Computed values

compound	case	theory	remark	result
initially clean buckled-dimer Si(100)-p(2×2) with 10.2 Cl atoms added per nm²	one impact of a neutral 25 eV Ar atom, incident along the normal, aimed at a point 0.1 Å from the highest atom, which is Cl, on a line that passes 0.10 Å from Cl 1.0 Å above the top and 1.68 Å from Si at the top, slab at 0 K	PBEsol on r2SCAN geometries	not checked against measurements; a longer run might end differently; one trajectory, not a mean	reaction energy for initial slab + free projectile → relaxed slab + outgoing species at rest 3.20 eV
pristine tungsten (100) surface	one impact of a neutral 15 eV He atom, incident along the normal, on a line that passes 1.21 Å from W at the top and 1.58 Å from W at the top, slab at 0 K	PBEsol on r2SCAN geometries	not checked against measurements; one trajectory, not a mean; too near zero to tell its sign	reaction energy for initial slab + free projectile → relaxed slab + outgoing species at rest -0.01 eV
single-layer MoS$_2$ nanosheet	one impact of a neutral 50 eV Ar atom, incident along the normal, aimed at a point 0.1 Å from the highest atom, which is S, on a line that passes 0.10 Å from S at the top and 1.73 Å from Mo 1.6 Å below the top, slab at 0 K	PBEsol on r2SCAN geometries	not checked against measurements; one trajectory, not a mean	reaction energy for initial slab + free projectile → relaxed slab + outgoing species at rest 6.39 eV
m-HfO$_2$($\bar{1}$11) fluorinated to 18.3 F atoms/nm²	one impact of a neutral 25 eV F atom, incident along the normal, on a line that passes 1.14 Å from F 1.0 Å above the top and 1.30 Å from Hf 0.5 Å below the top, slab at 0 K	PBEsol on r2SCAN geometries	not checked against measurements; one trajectory, not a mean	lasting energy change (of the relaxed slab holding the F and whatever left it, at rest, over the untouched slab and the free projectile) -0.92 eV
pristine copper (111) surface	one impact of a neutral 5 eV Cl atom, normally incident on a substrate at 0 K, aimed 0.1 Å off the outermost copper atom, along a line 0.10 Å from top-layer copper and 1.36 Å from copper 2.1 Å beneath the top	RPBE on r2SCAN geometries	not checked against measurements; one trajectory, not a mean	lasting energy change (of the relaxed slab holding the Cl and whatever left it, at rest, over the untouched slab and the free projectile) -3.00 eV
rearranged form of amorphous SiO2 with F	one impact of a neutral 25 eV Ar atom, incident along the normal, on a line that passes 0.56 Å from F 1.4 Å below the top and 0.92 Å from Si 2.3 Å below the top, slab at 0 K	PBEsol on r2SCAN geometries	not checked against measurements; one trajectory, not a mean; a learned potential made the glass	reaction energy for initial slab + free projectile → relaxed slab + outgoing species at rest 3.30 eV
rearranged form of amorphous Si3N4 with NH2 and NH	one impact of a neutral 25 eV Ar atom, incident along the normal, aimed at a point 0.1 Å from the highest Si atom, on a line that passes 0.60 Å from H 0.7 Å above the top and 0.66 Å from N at the top, slab at 0 K	PBEsol on r2SCAN geometries	not checked against measurements; a longer run might end differently; one trajectory, not a mean; a learned potential made the glass	reaction energy for initial slab + free projectile → relaxed slab + outgoing species at rest 3.13 eV
(100) face of Si$_{0.5}$Ge$_{0.5}$ with a dimer reconstruction of 2×1 periodicity and one chemisorbed chlorine per dimer atom	one impact of a neutral 25 eV Ar atom, incident along the normal, on a line that passes 0.53 Å from Cl 2.0 Å above the top and 1.22 Å from Ge at the top, slab at 0 K	r2SCAN+rVV10 on r2SCAN geometries	not checked against measurements; one trajectory, not a mean	reaction energy for initial slab + free projectile → relaxed slab + outgoing species at rest 4.65 eV